| compound | space group | method | density [g/cm³] | formation energy with respect to competing phases [meV atom⁻¹] | cohesive energy E_c [eV atom⁻¹] | DOS at the Fermi level [per eV per atom] |
|---|---|---|---|---|---|---|
| Co3FeN4 | P-43m, cubic | r2SCAN | 6.32 | 126 | 4.69 | 0.49 |